First-principles data

Q: What does r2SCAN+rVV10 give for the reaction SiCl2(g) + CH3* → CH2(SiHCl2)* (insertion in a surface bond) at a surface C atom on otherwise H-passivated 4H-SiC(000-1) (a neighbouring C bears H, 0.98 nm² cell)?
A: The transition-state interatomic distance of the Si–C bond made in the reaction is 2.30 Å, the transition-state interatomic distance of the Si–H bond made in the reaction is 1.48 Å, the TS bond length of the C–H bond that is cleaved is 1.81 Å and the minimum possible magnitude of the imaginary frequency at the saddle point is 1107 1/cm.